Calculations on arsenic incorporated on the selenium sublattice (next to 3 Mo) in ordered W0.5Mo0.5SSe in P3m1 (1 out of 8) with r2SCAN+D3(BJ) yield a cell length a of 3.245 angstrom, a unit-cell parameter c of 12.49 angstrom, an avg. dopant–NN distance (3 neighbors) of 2.527 angstrom and a ΔV/V (per-atom volumes) of -0.766 %.